Q: What does MEAM (force field) give for fcc titanium?
A: The bulk modulus K is 109 GPa.
Experimentally, Ti (α (hcp), P63/mmc) has a bulk modulus of 105.1 GPa.